r²SCAN+rVV10 shifted to the HSE06 gap gives Ba3SiO (Imma) a refractive index at long wavelengths of 3.91, an electronic permittivity of 15.3, a refractive index at 589 nm of 3.33, a birefringence at long wavelengths of 0.249, a birefringence at 589 nm of 0.783 and an onset of direct absorption at 1 per μm of 0.44 eV.
r²SCAN predicts that YNiIrSi2 (I-4m2) has a mean Bader basin volume (Y) of 14.3 Å³, a mean Bader basin volume (Ni) of 13.2 Å³, a mean Bader basin volume (Ir) of 23.2 Å³ and a mean Bader basin volume (Si) of 13.8 Å³.
r²SCAN+rVV10 gives C3H14FGe2InN2O7 (P-1) an elastic constant (C44) of 15.9 GPa, an elastic constant (C55) of 11.6 GPa, an elastic constant (C66) of 19.6 GPa, an elastic constant (C14) of 0.9 GPa, an elastic constant (C15) of 5.5 GPa and an elastic constant (C16) of -1.6 GPa.
r²SCAN gives Y8P3OSe4 (R-3m) a volume of 22 Å³/atom.
r²SCAN+rVV10 predicts that NaBiMgCl6 (P-31c) has a field gradient Vzz (Na) of 0.012 ×10²¹ V/m², a field gradient's asymmetry (Na) of 0.00, a quadrupole coupling size (Na) of 0.031 MHz, a highest NQR line (Na) of 0.015 MHz, a field gradient Vzz (Bi) of 4.56 ×10²¹ V/m² and a field gradient's asymmetry (Bi) of 0.00.
r²SCAN predicts that Ca2IrCuN (P4/mmm) has a colour CIELAB (L*) of 77, a colour CIELAB (a*) of 2, a colour CIELAB (b*) of -3 and a colour CIELAB (C*) of 3.
r²SCAN gives CaZn2N2 (P-3m1) a mean electron effective mass of 0.17 m_e.
r²SCAN predicts that La2Ni4SnP3 (P-4m2) has a resistivity times mean free path along worst axis of 27.5 ×10⁻¹⁶ Ω m².
r²SCAN predicts that LaCu4GeP2 (P4/nmm) has a reflectance (450 nm) of 54 %, a reflectance (550 nm) of 50 %, a reflectance (633 nm) of 47 % and a reflectance (650 nm) of 46 %.
r²SCAN gives recoil-free γ-ray resonance absorption by iridium-193 in Zr5Ir2 (C2/c) an isomer shift against Ir metal (Ir) of 2.89 mm/s.
r²SCAN gives YbHf2H7 (I4mm) an interband ε2 (0.5 eV) of 35, an interband ε2 (0.75 eV) of 41, an interband ε2 (1 eV) of 25, an interband ε2 (1.25 eV) of 20, an interband ε2 (1.5 eV) of 18 and an interband ε2 (2 eV) of 11.
r²SCAN gives K2RuOs3O12 (C2) a mean Bader charge (K) of 0.92 e, a mean Bader charge (Ru) of 2.07 e, a mean Bader charge (Os) of 2.59 e and a mean Bader charge (O) of -0.97 e.
r²SCAN gives SrCa4La (P4/mmm) a net magnetic moment of 0.3 μB/atom.
r²SCAN gives NbAu4Zn3 (P4/mmm) a field gradient Vzz (Nb) of 5.43 ×10²¹ V/m², a field gradient's asymmetry (Nb) of 0.00, a quadrupole coupling size (Nb) of 42.1 MHz and a highest NQR line (Nb) of 7.01 MHz.
r²SCAN+rVV10 predicts that Cu2HgI3Br (Cm) has an electron density of states mass of 0.24 m_e, an effective density of conduction states at 300 K of 3e+18 per cm³, a distance to the next conduction band of 2.22 eV, a hole mass of 1.1 m_e, a hole density of states mass of 1.7 m_e and an effective density of valence states at 300 K of 5.8e+19 per cm³.
r²SCAN+U gives CoAl2TeO8 (Cmmm) an electron mass (along a) of 1.5 m_e, an electron mass (along b) of 3.3 m_e and an electron mass (along c) of 14 m_e.